DFT results

orthorhombic perovskite yttrium scandate, uniaxially strained by +1% along [100]; DFT-PBEsol; strong optical absorption onset E_onset at 10 μm⁻¹ 4.824 eV; optical reflectivity at a wavelength of 589 nm 15.19 %; n(589 nm) 2.277; imaginary refractive index (589 nm) 0.000; n(193 nm) 2.567; imaginary refractive index (193 nm) 1.220